Simulation summary

1. cyclo-CCCCHCHCH_ads at the Ir(111) surface: rev-vdW-DF2 shortest C-Ir distance (adsorbate C, surface Ir) 1.99 Å, longest C-C bond length in the adsorbate 1.42 Å, C–H bond distance in the adsorbate 1.09 Å
2. CH3C(O)CHCCH2 adsorbed on Al/Ir-terminated IrAl(110): rev-vdW-DF2 shortest C-Ir distance (adsorbate C, surface Ir) 2.05 Å, shortest O-Al distance (adsorbate O, surface Al) 1.83 Å, longest C-C bond length in the adsorbate 1.50 Å, C–O bond distance in the adsorbate 1.29 Å